First-principles data

According to GGA-PBEsol, the band of the scissor of CH2 bonded to C and N (mixed with the antisymmetric deformation of CH3 bonded to C; 2 modes per cell) at the reacting site after the step O-H* + SiMe3(NEt2) → O-SiMe2(NEt2)* + CH4 on hydroxylated (101) face of α-cristobalite SiO2 with 4.9 OH nm⁻² present as single silanols (1.6 nm² cell) (remark: not checked against measurements; the product may have lower forms; rough, from few k-points) has a per-cell infrared absorption intensity summed over x and y in the surface plane of 20 km/mol.